First-principles data

* La2Se3 in P21/m, at 600 K: r²SCAN+rVV10 phonon thermal conductivity 1.2 W/m-K, lattice thermal conductivity without isotope scattering 1.2 W/m-K, κ_L at 100 nm grain size 1.0 W/m-K, lattice thermal diffusivity 0.90 mm²/s, C_V/V 1.36 MJ/(m³ K), anharmonic phonon linewidth as a percentage of phonon frequency (weighted by heat capacity) 3.1
* monoclinic GaAu2NiO6 in C2/c, no. 15, calculated at 600 K: r²SCAN+U lattice thermal conductivity (κ_l) along [100] 6.4 W/m-K, lattice thermal conductivity along the b axis 6.9 W/m-K, κ_L along c 3.5 W/m-K
* triclinic InVO5P in P-1, no. 2, calculated at 600 K: r²SCAN+U lattice thermal conductivity (κ_l) along [100] 2.8 W/m-K, lattice thermal conductivity along the b axis 3.4 W/m-K, κ_L along c 2.5 W/m-K
* AlVMoO6 in P42nm, at 600 K: r²SCAN+U lattice thermal conductivity (κ_l) along [100] 3.8 W/m-K, lattice thermal conductivity along the b axis 3.8 W/m-K, κ_L along c 3.9 W/m-K
* trigonal BSeF in P3m1, no. 156, calculated at 600 K: r²SCAN+rVV10 lattice thermal conductivity (κ_l) along [100] 8.6 W/m-K, lattice thermal conductivity along the b axis 8.6 W/m-K
* rhombohedral MnCN2 in R-3m, no. 166, calculated at 600 K: r2SCAN meta-GGA phonon thermal conductivity 4.2 W/m-K, lattice thermal conductivity without isotope scattering 4.2 W/m-K, κ_L at 100 nm grain size 3.7 W/m-K, lattice thermal diffusivity 1.4 mm²/s, C_V/V 3.06 MJ/(m³ K), anharmonic phonon linewidth as a percentage of phonon frequency (weighted by heat capacity) 8.0
* tetragonal ZnMgGeO4 in P4122, no. 91, calculated at 300 K: r2SCAN meta-GGA lattice thermal conductivity (κ_l) along [100] 17 W/m-K, lattice thermal conductivity along the b axis 17 W/m-K, κ_L along c 18 W/m-K
* rhombohedral SnFeCo2O6 in R3, no. 146, calculated at 600 K: r²SCAN+U lattice thermal conductivity (κ_l) along [100] 6.2 W/m-K, lattice thermal conductivity along the b axis 6.2 W/m-K, κ_L along c 6.8 W/m-K